Rb3TaO8 (space group I-42m) | r²SCAN | conduction-band effective mass: 1.35 m0
wurtzite aluminum antimonide | TPSS | conduction-band effective mass: 0.16 m0 [expt.: AlSb (F-43m): electron mass 0.3 m_e (optical)]
YAlN2 (space group P3m1), under biaxial strain of -3% in the (0001) plane | LDA | conduction-band effective mass: 0.28 m0
B2AsSb (space group R3m), uniaxial strain ∥ [0001]: +1.5% | r²SCAN | conduction-band effective mass: 0.30 m0
Li2PdO2 (space group Immm), uniaxial strain ∥ [010]: -2.25% | GGA-PBEsol | conduction-band effective mass: 0.81 m0
ZrPtGe (space group F-43m) | GGA-PBEsol | conduction-band effective mass: 1.12 m0
rock-salt MgSe (space group Fm-3m), -1.5% uniaxial strain along [110] | r²SCAN (remark: doubtful) | conduction-band effective mass: 0.30 m0
ordered Mg0.25Zn0.75F2 (space group Immm) | PBE+D3(BJ) | conduction-band effective mass: 0.46 m0
Sc2GaN3 (space group I4/mmm) | GGA-PBEsol | conduction-band effective mass: 0.24 m0
wurtzite beryllium sulfide (space group P63mc) | GLLB-SC | conduction-band effective mass: 0.43 m0
Li3Sb (space group Fm-3m) | GGA-PBE | conduction-band effective mass: 0.36 m0
gallium arsenide | LDA | conduction-band effective mass: 0.03 m0 [expt.: electron mass 0.068 m_e (zincblende, 300 K)]
ordered Sc0.5Al0.5N (space group P4/mmm), uniaxial strain ∥ [110]: +1.2% | GGA-PBEsol | conduction-band effective mass: 0.21 m0
2H-Si0.5Ge0.5, under biaxial strain of -0.8% in the (0001) plane | GGA-PBEsol (remark: doubtful) | conduction-band effective mass: 0.25 m0
CdZnS2 (space group P-4m2) | GGA-PBEsol | conduction-band effective mass: 0.14 m0
K4Cl3F (space group Pm-3m) | LAK | conduction-band effective mass: 0.48 m0
indium(I) chloride (space group Cmcm) | MS2 | conduction-band effective mass: 0.24 m0
rock-salt BaS (space group Fm-3m), +1% biaxial strain in the (001) plane | PBE+D3 (remark: doubtful) | conduction-band effective mass: 0.40 m0
MgGeO2 (space group R-3m) | LDA (VWN) | conduction-band effective mass: 0.52 m0
sphalerite (zinc sulfide), at 4.5 gigapascals | PW91 | conduction-band effective mass: 0.19 m0 [expt.: ZnS (zincblende, F-43m) at ambient pressure: electron mass 0.34 m_e (average mass at zone centre)]
indium phosphide | LAK | conduction-band effective mass: 0.10 m0 [expt.: electron mass 0.077 m_e (at Γ)]
TiSiC2 (space group P3m1) | LDA (remark: doubtful) | conduction-band effective mass: 0.28 m0
MgZnO2 (space group P63mc) | GGA-PBEsol | conduction-band effective mass: 0.24 m0
RbBiS2 (space group R-3m) | GGA-PBE | conduction-band effective mass: 0.25 m0
barium triselenide (space group P-421m) | SCAN | conduction-band effective mass: 0.44 m0
alpha-calcium fluoride, under biaxial strain of -0.5% in the (001) plane | GGA-PBE | conduction-band effective mass: 0.56 m0
KLi2Sb (space group Fm-3m) | r²SCAN | conduction-band effective mass: 0.47 m0
gallium(III) sulfide (space group R-3c) | r²SCAN | conduction-band effective mass: 0.11 m0
barium fluoride (space group Fm-3m), same cell size and shape as PbF2 | optB88-vdW | conduction-band effective mass: 0.47 m0
boron nitride (space group P-6m2), under biaxial strain of -4.5% in the (0001) plane, other dimensions fixed | LDA | conduction-band effective mass: 0.84 m0
InScN2 (space group P-4m2), on the lattice of InGaN2 | MS2 | conduction-band effective mass: 0.28 m0
sodium indate (space group R-3m), uniaxial strain ∥ [0001]: -0.5% | LDA | conduction-band effective mass: 0.28 m0